{"compound": "InGa5Sb6", "space_group": "No. 146", "system": "under biaxial strain of +1% in the (0001) plane", "method": "GGA-PBEsol", "lowest optical phonon at the zone centre (negative if imaginary) [cm⁻¹]": 34.97}
{"compound": "HfNiZn2", "space_group": "No. 216", "system": "using the HfPdZn2 cell parameters", "method": "DFT-LDA", "remark": "doubtful: differences from other cells or methods may come from unequal k-meshes, smearings or other settings", "lowest optical phonon at the zone centre (negative if imaginary) [cm⁻¹]": 109.9}
{"compound": "CuGaAl2", "space_group": "No. 63", "method": "GGA-PBEsol", "lowest optical phonon at the zone centre (negative if imaginary) [cm⁻¹]": 71.66, "electron-phonon coupling constant λ": 0.663, "electrons' mean free path at 300 K [nm]": 8.424}
{"compound": "IrCu8", "space_group": "I4/mmm", "method": "PET-MAD-S 1.6 (machine-learned potential)", "lowest optical phonon at the zone centre (negative if imaginary) [cm⁻¹]": 119.0}
{"compound": "LaBiAl2O6", "space_group": "No. 146", "system": "+3% (0001) biaxial strain, out-of-plane dimension fixed", "method": "r²SCAN", "lowest optical phonon at the zone centre (negative if imaginary) [cm⁻¹]": 61.99, "mean electronic relative permittivity": 4.941, "long-wavelength refractive index (mean over directions)": 2.223}
{"compound": "Ni3In2Ge", "space_group": "No. 191", "method": "PET-MAD-S 1.6 (machine-learned potential)", "lowest optical phonon at the zone centre (negative if imaginary) [cm⁻¹]": 65.85}
{"compound": "Ti2Ge", "space_group": "No. 140", "system": "using the Hf2Ge cell parameters", "method": "HSE", "lowest optical phonon at the zone centre (negative if imaginary) [cm⁻¹]": -82.92}
{"compound": "MgCdSSe", "space_group": "P63mc", "method": "BEEF-vdW", "lowest optical phonon at the zone centre (negative if imaginary) [cm⁻¹]": 29.03}
{"compound": "Ba2LaRuO6", "space_group": "No. 2", "system": "pressurized to 16 GPa", "method": "GGA-PBEsol", "remark": "not the ground state; doubtful: the cells may differ in a second way, such as a distortion that only some of them made, so their differences needn't come from the stated change", "lowest optical phonon at the zone centre (negative if imaginary) [cm⁻¹]": 71.53}
{"compound": "SrPd2Au", "space_group": "R-3m", "method": "GGA-PBEsol", "lowest optical phonon at the zone centre (negative if imaginary) [cm⁻¹]": 48.91, "resistivity from phonons at 300 K (in the basal plane) [μΩ cm]": 7.127, "resistivity from phonons at 300 K (along c) [μΩ cm]": 40.59, "electron-phonon coupling constant λ": 0.258, "electrons' mean free path at 300 K [nm]": 14.70}
{"compound": "TiSnTaS6", "space_group": "P3m1", "method": "r2SCAN+rVV10", "lowest optical phonon at the zone centre (negative if imaginary) [cm⁻¹]": 22.69}
{"compound": "InAl2P2As", "space_group": "No. 119", "method": "PET-OMAD-S (machine-learned potential)", "lowest optical phonon at the zone centre (negative if imaginary) [cm⁻¹]": 73.51, "mean lattice thermal conductivity at 300 K [W/(m K)]": 23.69, "lattice thermal conductivity across the c axis at 300 K [W/(m K)]": 26.96, "mean lattice thermal conductivity at 300 K with a single isotope of each element [W/(m K)]": 23.73}